DFT results

crystal & space group & case & theory & remark & result \\
\hline
Ge1 O3 Zn1 & C2/m & - & PET-OMat-S (machine-learned potential) & - & mean lattice thermal conductivity at 300 K 6.448 W/(m K); mean lattice thermal conductivity at 300 K with a single isotope of each element 6.521 W/(m K) \\
TaRuFe4 & F-43m & - & MACE-MPA-0 (machine-learned potential) & without LO-TO splitting & highest zone-center phonon 279 cm-1 \\
H6 Os1 Th1 & R-3m & +3% biaxial strain in the (10-10) plane & PBEsol & - & volume 9 Å³/atom \\
Ca4P2ClI & R-3m & - & HSE06 & without LO-TO splitting & highest zone-center phonon 316 cm-1 \\
Au1 Hf1 In1 Ir1 & F-43m & on the lattice of HfIrCuIn & LDA & - & density of states within about 0.2 eV of the Fermi level 0.527 states/eV per atom; mean Fermi velocity 5.410 10⁵ m/s \\
K1 Lu1 Se2 & P-3m1 & +2% biaxial strain in the (10-10) plane & PBEsol & - & energy relative to the unstrained cell 5.567 meV/atom; mean in-plane stress, positive in tension 1.579 GPa \\
Co1 Mo2 Rh1 & Pmmm & +3.6% uniaxial strain along [001], other dimensions held & HSE06 & - & density of states within about 0.2 eV of the Fermi level 0.412 states/eV per atom; mean Fermi velocity 6.571 10⁵ m/s; energy relative to the unstrained cell 28.66 meV/atom; uniaxial stress, positive in tension 18.10 GPa \\
Ag1 Au2 W1 & P4/mmm & - & vdW-DF3-opt1 & - & density of states within about 0.2 eV of the Fermi level 0.570 states/eV per atom; mean Fermi velocity 5.277 10⁵ m/s \\